When Ba10V6O25 in No. 174 is calculated with r2SCAN+rVV10, the magnetic moment per atom is 0.0 μB/atom.
When VW4Bi in No. 129 is calculated with DFT (r2SCAN) (remark: the magnetic order is undecided), the magnetic moment per atom is 0.2 μB/atom.